Calculated properties

bare InP(110), etch step *InCl + Cl2(g) → *InCl-Cl + Cl (on 1 P), where Cl is shared with In (Cl2 splitting its Cl-Cl bond; once the site has reacted with 1 Cl2), 1.47 nm² cell | r2SCAN+rVV10 | equilibrium length of the newly formed In-Cl bond in the optimized product structure: 2.55 Å